{"formula": "cubic Co2LiSn", "sg": "Fm-3m, No. 225", "xc": "DFT-PBEsol", "heat of formation [eV atom⁻¹]": -0.04}